Calculated properties

Formula  Symmetry  Case  Theory  Site-averaged isomer shift δIS (rel. to InSb) [mm/s]
Na2BaZnSb2  Pmc21  121Sb Mössbauer spectrum  r²SCAN+rVV10  0.85
Sm3TiSb5  P63/mcm  121Sb Mössbauer spectrum  r²SCAN+rVV10  0.29
SmPdSb2  P4/nmm, no. 129  Sb-121 Mossbauer data  r2SCAN  -0.16
BaPd2Sb2  P21/m, no. 11  Sb-121 Mossbauer data  r²SCAN+rVV10  0.17
Sr2HfPd3Sb4  P-4m2, no. 115  Sb-121 Mossbauer data  r2SCAN  0.55
La2NiRh3Sb4  P-4m2, no. 115  Sb-121 Mossbauer data  r2SCAN  1.73
Nb12SnSb3  Pmmm, no. 47  Sb-121 Mossbauer data  r2SCAN  3.27
Sb4Se3  R-3m, no. 166  Sb-121 Mossbauer data  r²SCAN+rVV10  -4.97
Pd20Sb7  R-3, no. 148  Sb-121 Mossbauer data  r2SCAN  1.84
Mg3AlSb3  Pnma, no. 62  Sb-121 Mossbauer data  r2SCAN  0.94
delta-Sb2Te  -  Sb-121 Mossbauer data  r²SCAN+rVV10  -3.84
Pd12SnSb3  P4/mmm, no. 123  Sb-121 Mossbauer data  r2SCAN  0.54